Ac3CBi in Pnma, No. 62 / DFT (r2SCAN) / formation energy -0.49 eV per atom
VCo3Cu in R-3m / DFT (r2SCAN) / volume 11.0 Å³ per atom
Ba3(BO3)2 (barium orthoborate) in R-3c, No. 167 / G0W0 from r2SCAN / least direct gap by G0W0 from r2SCAN 6.92 eV / excess of the least direct gap over the band gap by G0W0 from r2SCAN 0.03 eV
Ca8Mg7Ge9O32 in P1, No. 1 / DFT (r2SCAN) / formation energy -2.59 eV per atom
KY4Th3As6Te2 in R-3m, No. 166 / DFT (r2SCAN) / density 6.65 g/cm³
Y11MnGa20O48 in C2 / r2SCANh (remark: the magnetic order is undecided) / largest atomic moment 3.35 μB / magnetisation 0.05 T
defect chalcopyrite CdAl2Te4 in I-4 / hybrid DFT (HSE06) / computed band gap 2.57 eV
BaSc8As2Se8 in P2/m / DFT (r2SCAN) / surface energy of the lowest termination of the easiest face 0.49 J/m²
WBO4 in I41/amd, No. 141 / r2SCAN+U / net magnetic moment 0.00 μB per atom
SrLaSnSbO7 in Imma / DFT (r2SCAN) / computed band gap 2.06 eV
CaRh4As2 in P42/mnm, No. 136 / DFT (r2SCAN) / bulk modulus 171 GPa
MgIn10Se10S6 in R3m, No. 160 / r2SCAN+rVV10 / computed band gap 0.55 eV